Calculated properties

Task: estimate the r2SCAN+SOC result for La$_{2}$Pt$_{4}$ZnAg$_{3}$ (C222, orthorhombic) (-2% biaxial strain parallel to (100)).
Answer: D(E) averaged from about 0.2 eV below to about 0.2 eV above E$_{F}$ 0.378 states/eV per atom, E$_{strained}$ − E$_{unstrained}$ 8.839 meV per atom and avg. in-plane stress (+ = tension) -3.244 GPa